Computed values

Calculations on a zero-bias MIM junction of FE Hf<sub>0.5</sub>Zr<sub>0.5</sub>O<sub>2</sub>(001) (Pca2_1) with W(110) on both sides (8 cation planes thick, ordered alloy, bcc W strained to fit the film, abrupt single-domain model, polarization counted from cubic fluorite, with 1/2 O removed for each outermost cation at its top interface, polarized toward the top interface, planes counted from the interface that the polarization points away from) with r2SCAN+rVV10 (remark: not checked against measurements) yield an average atoms-in-molecules (AIM) charge per cation in cation layer 7 of 2.65 e and an average atoms-in-molecules (AIM) charge per cation in cation layer 8 of 2.09 e.
With HSE06, we obtain for La<sub>5</sub>Cu<sub>4</sub>P<sub>4</sub>O<sub>4</sub>Cl<sub>2</sub> in I4/mmm (r2SCAN-optimized geometry) a Fermi velocity averaged over the Fermi surface of 5.86 ×10⁵ m/s.
Calculations on B<sub>i</sub> diffusion in cubic Sc<sub>2</sub>O<sub>3</sub> in Ia-3 (path: the lowest for long-range travel, charge +3) with r²SCAN (remark: not checked against measurements) yield an E<sub>mig</sub> of 2.24 eV.
With r²SCAN, we obtain for B replacing Si at the coincidence-lattice interface between Si-terminated CoSi<sub>2</sub>(111) and N-terminated TaN(0001) in the WC structure (solute on an Si site 1.0 Å from the interface, one per 0.86 nm², 7:12 cell match, 10.9° rotation, TaN strain -2.2% and -2.2%) (remark: not checked against measurements; an idealized interface, with no sites tried inside the TaN; a lower structure may exist; the clean interface may be only metastable) an energy of the segregated solute minus that of the solute on a substitutional site in bulk CoSi<sub>2</sub> of -0.95 eV.
Calculations on an isolated Mo adatom on Cu(111) with 25% Ru in the top layer with PBEsol (remark: the added element's arrangement is assumed) yield an adatom–Cu bond length (shortest) at the lowest-barrier diffusion transition state of 2.25 Å, a height above the topmost atom of the clean surface at the saddle point of the lowest-barrier hop of 1.43 Å, a Bader charge at the transition state of the lowest-barrier hop of 0.53 e and an abs(m<sub>s</sub>) of the adatom from Hirshfeld partitioning, saddle point of the lowest-barrier hop of 0.89 μB.
With r2SCAN with a full core hole, we obtain for an O atom (neighbours Ga at 1.90 Å (which has 4 O), Zn at 2.04 Å (5 O), Zn at 2.12 Å (5 O), In at 2.17 Å (6 O)) in amorphous-phase InGaZnO<sub>4</sub> (pristine structure from quench run 5, 1 eV line broadening, absolute energy scale set by the measured peak of ZnO) (remark: not checked against measurements; a learned potential made the glass) an O K-edge XAS peak cross-section (1st of 3 peaks) of 1.26 Mb, an absolute height of the 2nd of 3 peaks in the oxygen K-edge absorption spectrum of 0.79 Mb and a maximum cross-section of the 3rd of 3 peaks in the O K-edge absorption spectrum of 0.66 Mb.
With DD-r2SCAN, we obtain for an Ag substitutional on Ga in β-Ga<sub>2</sub>O<sub>3</sub> in C2/m (6-coordinate Ga site, mean Ga–O bond length 2.00 Å, spin-only moments 1 μB (charge -1) and 0 μB (charge -2)) (remark: such barriers missed their lab check, and real ones can be far lower) a classical electron capture barrier at charge -1 from the configuration coordinate diagram of 0.00 eV and an electron capture barrier from Marcus theory (initial charge state -1) of 0.00 eV.
With r²SCAN, we obtain for an O atom (bonded to 1 In, 2 Ga and 1 Zn; 3.68 Å from the defect) at an O vacancy holding one H (charge +1; as H on metal; the missing O was bonded to 2 In and 1 Zn; nearest metals In at 1.9 Å, Zn at 2.3 Å, In at 2.6 Å, Ga at 2.9 Å and Ga at 3.3 Å) in a-InGaZnO (In:Ga:Zn = 3:2:1) (remark: such values missed their lab check; a learned potential made the glass; includes a lasting rearrangement of the glass) an electric quadrupole coupling constant C_Q of the O-17 nucleus of 3.31 MHz and a η<sub>Q</sub> of 0.72.